Mn_Si in B20 CoSi (P2₁3) (1/16 substitution) was studied in vdW-DF2 (remark: doubtful: it includes the strain energy of another functional's geometry), where its substitutional energy equals 0.45 eV.
Within PET-OMat-S (machine-learned potential), In substituting for Pt in PtSSe (P-3m1) (1 in 8) (remark: doubtful: it includes the strain energy of another functional's geometry) is found to have a substitutional energy of 0.31 eV.
Within r2SCAN+rVV10, Cl_O (next to 2 Cu) in Sr₂CuO₃ (Immm) (1/15 substitution) (remark: doubtful: it includes the strain energy of another functional's geometry) is found to have a substitutional energy of 2.46 eV.
Within DFT (PBEsol), Pb_Sb in LaYSbTe (R3m) (1/7 substitution) is found to have a substitutional energy of 1.26 eV.
Within TM, Mg substituting for Cu in NaCuHf2Se5 (P21/m) (1 in 4) (remark: doubtful: it includes the strain energy of another functional's geometry) is found to have a substitutional energy of -0.51 eV.
Mg_Ag in Ag₂MnF₅ (C2/c) (1/8 substitution) was studied in DFT (PBEsol) (remark: doubtful: it relaxed to a cell whose proportions differ from the given one's by over 8%), where its substitutional energy equals -5.00 eV.
Within r2SCAN meta-GGA, Si substituting for In (site 2 of 4) in In4GaAlSb6 (C2) (1 in 12) (remark: doubtful: a reported test of magnetic order or of stability may not show what is said of it) is found to have a substitutional energy of 1.11 eV.
Within DFT-LDA, Be_Zn in ZnTe (P6₄22) (1/12 substitution) (remark: doubtful: it includes the strain energy of another functional's geometry) is found to have a substitutional energy of 0.27 eV.